Calculations on Zn2SnO4 (P4122) doped with 3.1×10^21 cm^-3 F on O sites (6.25% substitution) (neutral charge state, periodic dopant images, 3 Zn and 1 Sn nearest neighbours, cell held at the pristine r2SCAN lattice, site symmetry 1, SOC neglected) with LAK on r2SCAN geometries (remark: not checked against measurements; another form is close in energy, and other methods may prefer it) yield a shift on doping of the lowest level into which the valence band edge splits of -0.051 eV, a spectral weight of the lowest level into which the valence band edge splits of 43 %, a shift on doping of the second-lowest level into which the valence band edge splits of 0.054 eV and a spectral weight of the second-lowest level into which the valence band edge splits of 32 %.